{"formula": "hydroxylated α-cristobalite SiO2(101) (single silanols, 4.9 OH/nm²)", "case": "reaction O-SiH2(NEt2)* + H2O → O-SiH(NEt2)(OH)* + H2 (co-reactant's ligand exchange; following O-H* + SiH2(NEt2)2 → O-SiH2(NEt2)* + HNEt2; the grafted Si is bonded to one O of the surface), 1.63 nm² cell", "xc": "RPBE//r2SCAN+rVV10", "remark": "not checked against measurements; includes a rearrangement after desorption", "desorption energy of the gas-phase product [eV]": -0.84}